First-principles data

compound & symmetry & system & theory & remark & result \\
\hline
reaction Co(tmeda)(CH3)Cl* → Co(tmeda)Cl* + CH3* on Co(0001) & - & tmeda: tetramethylethylenediamine & RPBE//rev-vdW-DF2 & only an estimate, as no saddle converged & activation barrier from the adsorbed reactant 0.88 eV \\
zinc-blende AlAs & F-43m & C on As's site next to Te on As's site, charge 0, Cs symmetry & RPBE at r²SCAN's lattice & further local modes may be missing & mean distance from C to 4 Al neighbours (for the defect's C, 64-site cell, one k-point) 2.016 Å \\
elementary step Si2H6(ads) + Cl(ads) → SiH3SiH2(ads) + HCl(ads) on tetragonal MoSi2(112) (Si termination) precovered with 8.1 Cl nm⁻² & - & 1.24 nm² cell & RPBE//rev-vdW-DF2 & the layer has a lower arrangement that the search missed; the barrier may be too high, as the path starts above the reactants' lowest state; the surface itself rearranges; the layer rearranges into a higher form than its reference, and a lower one may exist; may include a further rebuilding of the surface & energy of the transition state less that on the clean surface, both relative to the gas 2.59 eV \\
low-density a-InGaZnO4 (5.53 g/cm³) with interstitial O & - & at a site where it rests at charge 0 as a peroxide ion, with O bonded to Ga at 1.87 Å, Zn at 1.95 Å, and O bonded to Zn at 1.96 Å, Zn at 2.19 Å & DD-PBE0 & a learned potential made the glass; not checked against measurements, and a related check on crystals missed; a single hole may be bound too weakly; one site in one model; includes a lasting rearrangement of the glass & transition level below conduction band (0/-1) 1.91 eV; transition level above valence band (0/-1) 1.81 eV \\
monoclinic zirconia & P2_1/c & H at an interstitial site paired with a Nb-for-Zr substitution, charge +1, spin 1/2, about C1 symmetry, nucleus: Zr with 7 O at 2.05 to 2.26 Å, 3.41 Å from the atom with the most spin & PBEsol on HSE06 geometries & hardly checked against measurements for such a metal; the isotropic part lacks core polarization & axial ⁹¹Zr hyperfine coupling b (A∥ = a + 2b) 0.52 MHz \\
4H-SiC(0001) fully OH-covered, one OH per top Si atom & - & reaction O-H* + TiCl4 → O-TiCl3* + HCl (first ligand exchange), 0.98 nm² cell & RPBE//r²SCAN+rVV10 & r2SCAN+rVV10 missed its lab check on barriers; a higher saddle may lie on the way; on the hexagonally stacked one of this polytype's two terraces & activation barrier (from the adsorbed state) 1.86 eV; transition-state energy (relative to the separated reactants) 2.09 eV; reverse barrier (from the adsorbed products) 1.22 eV; overall barrier (largest rise from any state to a later one, desorption included) 2.09 eV \\
hexagonal InN (P63mc) with Se substituting for 6.25% of the N atoms (2.0×10²¹ cm⁻³) & - & periodic array of neutral dopants, at the undoped r2SCAN lattice, no spin-orbit coupling & LAK on r²SCAN geometries & not checked against measurements & number of free electrons per dopant 1 \\
surface-fluorinated bixbyite In2O3(111) (F coverage: 3.4 atoms/nm²) & - & ligand transfer F* + AlCl(CH3)2 → Cl* + AlF(CH3)2, which hands Cl to a top In atom (originally bonded to 3 O and 3 F), 1.78 nm² cell & r²SCAN+rVV10 & not checked against measurements; the reagent may bind far more strongly at the surface's O & adsorption energy before reaction (negative if bound) -2.39 eV \\